DFT results

Formula & Functional & Closest C(ads)–Ir(surf) contact [Å] & C-C bond length of the adsorbed species [Å] & d_C–F of the adsorbed species [Å] \\
\hline
CCF$_{3}$ on Ir(111) & rev-vdW-DF2 & 2.02 & 1.51 & 1.35 \\